Computed values

## BiSbSe$_2$Te (#11)
rVV10 results
VRH shear modulus G: 20.28 GPa
Hill-averaged Young's modulus: 51.01 GPa
Hill-averaged Poisson ratio: 0.257

## Ga3AlP2Sb2 (P3m1)
SevenNet-0 (machine-learned potential) results
VRH shear modulus G: 18.51 GPa
Hill-averaged Young's modulus: 49.54 GPa
elastic modulus C$_{11}$: 78.83 GPa
elastic modulus C$_{12}$: 37.99 GPa
elastic modulus C$_{13}$: 33.34 GPa
elastic modulus C$_{33}$: 91.87 GPa

## BiSb3STe5 (Pm)
rVV10 results
VRH shear modulus G: 18.66 GPa
Hill-averaged Young's modulus: 46.69 GPa
Hill-averaged Poisson ratio: 0.251

## GaB$_4$N$_4$P (#160)
PET-MAD-S 1.6 (machine-learned potential) results
VRH shear modulus G: 165.7 GPa
Hill-averaged Young's modulus: 407.6 GPa
elastic modulus C$_{11}$: 419.4 GPa
elastic modulus C$_{12}$: 135.7 GPa
elastic modulus C$_{13}$: 124.5 GPa
elastic modulus C$_{33}$: 710.6 GPa

## Na$_2$Al$_2$PoTe$_3$ (#42)
PET-MAD-S 1.6 (machine-learned potential) results
VRH shear modulus G: 8.44 GPa
Hill-averaged Young's modulus: 22.74 GPa
Γ-point frequency of the computational cell's topmost phonon branch: 346.0 1/cm
E$_{mix}$ (ref. NaAlPo$_2$ and NaAlTe$_2$, both I4/mcm): 3.863 meV/atom
Hill-averaged Poisson ratio: 0.347
polycrystalline longitudinal elastic wave velocity v$_l$: 2.741 km s⁻¹

## NaCuHgSnSSe$_3$ (#1)
PBEsol results
VRH shear modulus G: 12.33 GPa
Hill-averaged Young's modulus: 33.76 GPa
Γ-point frequency of the computational cell's topmost phonon branch: 316.7 1/cm
E$_{mix}$ (ref. Na$_2$HgSnSSe$_3$ and Cu$_2$HgSnSSe$_3$, both Cm): 12.17 meV/atom
Hill-averaged Poisson ratio: 0.370
polycrystalline longitudinal elastic wave velocity v$_l$: 3.325 km s⁻¹

## Cs$_2$PbBr$_4$ (#12)
PET-OMat-S (machine-learned potential) results
VRH shear modulus G: 5.76 GPa
Hill-averaged Young's modulus: 14.60 GPa
Hill-averaged Poisson ratio: 0.268
polycrystalline longitudinal elastic wave velocity v$_l$: 2.025 km s⁻¹
transverse sound velocity v$_t$ of the polycrystalline aggregate: 1.140 km s⁻¹
Debye characteristic temperature from elastic data: 108.2 K

## Ti$_2$PtNiGe$_2$ (#160)
SevenNet-l3i5 (machine-learned potential) results
VRH shear modulus G: 45.84 GPa
Hill-averaged Young's modulus: 125.0 GPa
elastic modulus C$_{11}$: 209.7 GPa
elastic modulus C$_{12}$: 119.0 GPa
elastic modulus C$_{13}$: 121.0 GPa
elastic modulus C$_{33}$: 234.6 GPa

## BeCuGaSe$_3$ (#8)
SevenNet-0+D3(BJ) (machine-learned potential) results
VRH shear modulus G: 27.62 GPa
Hill-averaged Young's modulus: 73.44 GPa
Hill-averaged Poisson ratio: 0.329
polycrystalline longitudinal elastic wave velocity v$_l$: 4.543 km s⁻¹
transverse sound velocity v$_t$ of the polycrystalline aggregate: 2.292 km s⁻¹
Debye characteristic temperature from elastic data: 282.1 K

## Co$_2$AlGe$_2$ (#164)
SevenNet-l3i5 (machine-learned potential) results
VRH shear modulus G: 44.21 GPa
Hill-averaged Young's modulus: 118.7 GPa
elastic modulus C$_{11}$: 173.5 GPa
elastic modulus C$_{12}$: 83.07 GPa
elastic modulus C$_{13}$: 84.78 GPa
elastic modulus C$_{33}$: 309.4 GPa

## CdHgZnTe$_3$ (#8)
PBEsol results
VRH shear modulus G: 16.79 GPa
Hill-averaged Young's modulus: 44.71 GPa
Hill-averaged Poisson ratio: 0.331
polycrystalline longitudinal elastic wave velocity v$_l$: 3.181 km s⁻¹
transverse sound velocity v$_t$ of the polycrystalline aggregate: 1.597 km s⁻¹

## Mg2AuAs (Fm-3m)
PBEsol results
VRH shear modulus G: 34.29 GPa
Hill-averaged Young's modulus: 89.45 GPa
elastic modulus C$_{11}$: 134.7 GPa
elastic modulus C$_{12}$: 46.83 GPa
elastic modulus C$_{44}$: 29.03 GPa
Hill-averaged Poisson ratio: 0.304